Compound & Symmetry & Functional & Result \\
\hline
hexagonal IrRhZn4Si2 & #187 & HSE06 hybrid DFT & density of states within about 0.2 eV of the Fermi level 0.151 states/eV per atom \\
monoclinic SrAuO2 & #12 & r2SCAN meta-GGA & lowest optical phonon at the zone centre (negative if imaginary) 61.07 cm⁻¹; mean lattice thermal conductivity at 300 K 6.000 W/(m K); mean lattice thermal conductivity at 300 K with a single isotope of each element 6.021 W/(m K) \\
monoclinic In2AsP & #8 & HSE06 hybrid DFT & calculated band gap 0.89 eV \\
hexagonal BaGeSb & #187 & HSE06 hybrid DFT & calculated band gap 0.00 eV \\